{"compound": "NpOI", "space_group": "P4/nmm", "system": "Te substituting for I, 1 in 8", "method": "HSE06+D3(BJ)", "remark": "doubtful", "density of states within about 0.4 eV of the Fermi level [states/eV per atom]": 0.323, "spin polarisation near the Fermi level [%]": 99.96}
{"compound": "Mg2AuSn", "space_group": "P4/mmm", "system": "(110) surface, 6.9 Å film", "method": "PBEsol", "work function [eV]": 4.15}